Calculated properties

adsorbate-free Ru(0001), surface Ru atom (bonded to 9 Ru, and to Hf of the adsorbate; 0.1 Å below the adsorbate-free surface's top heavy atom) beside intact adsorbed Hf(OMe)4, coverage = 0.99/nm2
functional: r²SCAN on r²SCAN+rVV10 geometries
Ru Bader charge (ground state): -0.40 e
Ru Bader charge (core-hole state, incl. hole charge): -0.65 e